Formula; Space group; Case; Theory; Remark; Result
tetragonal Ca3BiVO7 (calcium bismuth vanadium oxide); I4mm, no. 107; -; DFT (LDA); -; "density of states within about 0.4 eV of the Fermi level 0.251 states/eV per atom; spin polarisation near the Fermi level 53.69 %; largest spin moment on one atom 0.744 μB"
MoVS4; P-3m1; -; PBE+D3(BJ); -; "density of states within about 0.4 eV of the Fermi level 0.277 states/eV per atom; spin polarisation near the Fermi level -18.00 %; largest spin moment on one atom 0.625 μB"
trigonal WSnC2 (tungsten tin carbide); P3m1, no. 156; -; DFT-PBEsol; -; density of states within about 0.4 eV of the Fermi level 0.422 states/eV per atom
orthorhombic NbTi3O8 (niobium titanium oxide); C222, no. 21; +3% shear strain between [100] and [010]; DFT-PBE; doubtful; "density of states within about 0.4 eV of the Fermi level 0.348 states/eV per atom; spin polarisation near the Fermi level 26.90 %"
stage-1 rubidium graphite; -; -; LAK; doubtful; density of states within about 0.4 eV of the Fermi level 0.173 states/eV per atom
W2C; Pbcn; -2.4% biaxial strain in the (001) plane; DFT-PBE; -; "density of states within about 0.4 eV of the Fermi level 0.467 states/eV per atom; energy relative to the unstrained cell 28.80 meV/atom; mean in-plane stress, positive in tension -15.67 GPa"
trigonal PbSi5Ge6; P3m1, no. 156; +2% uniaxial strain along [0001]; DFT-PBE; -; "density of states within about 0.4 eV of the Fermi level 0.143 states/eV per atom; energy relative to the unstrained cell 2.803 meV/atom; uniaxial stress, positive in tension 2.071 GPa"
tetragonal Rh-Ni-Al compound RhNi5Al6; P4/mmm, no. 123; -; DFT-PBE; -; density of states within about 0.4 eV of the Fermi level 0.411 states/eV per atom
tetragonal manganese nickel nitride (Mn3NiN); P-4m2, no. 115; +2.4% biaxial strain in the (001) plane; DFT-PBEsol; -; "density of states within about 0.4 eV of the Fermi level 0.865 states/eV per atom; largest spin moment on one atom 2.718 μB; energy relative to the unstrained cell 12.74 meV/atom; mean in-plane stress, positive in tension 8.001 GPa"
Au2WS4; C2/m; -; rev-vdW-DF2; -; "density of states within about 0.4 eV of the Fermi level 0.318 states/eV per atom; energy relative to the P-42m order 91.82 meV/atom"
monoclinic Ag10Cu2Sn3Sb (silver copper tin antimonide); Pm, no. 6; -0.8% uniaxial strain along [010]; DFT (r2SCAN); -; "density of states within about 0.4 eV of the Fermi level 0.244 states/eV per atom; energy relative to the unstrained cell 0.248 meV/atom; uniaxial stress, positive in tension -0.624 GPa"
delta3-molybdenum mononitride; -; -; DFT (LDA); doubtful: the average over energy may be far from the value at the Fermi level itself, and can even change the other way; density of states within about 0.4 eV of the Fermi level 0.406 states/eV per atom
rhombohedral Ti8C5 (titanium carbide); R-3m, no. 166; +1% biaxial strain in the (11-20) plane; r2SCAN+D3(BJ)-ATM; -; "density of states within about 0.4 eV of the Fermi level 0.476 states/eV per atom; energy relative to the unstrained cell 3.070 meV/atom; mean in-plane stress, positive in tension 3.899 GPa"
monoclinic HfTi2C3 (hafnium titanium carbide); C2/m, no. 12; +1% uniaxial strain along [100]; DFT-PBE; doubtful: the k-mesh, or the interpolation on it, may be too coarse; density of states within about 0.4 eV of the Fermi level 0.164 states/eV per atom
monoclinic Al8O8TeSe3; C2/m, no. 12; at 2.5 GPa; DFT-PBE; doubtful; density of states within about 0.4 eV of the Fermi level 0.057 states/eV per atom
trigonal Sn5Ge7 (tin germanide); P3, no. 143; -; DFT-PBEsol; -; density of states within about 0.4 eV of the Fermi level 0.133 states/eV per atom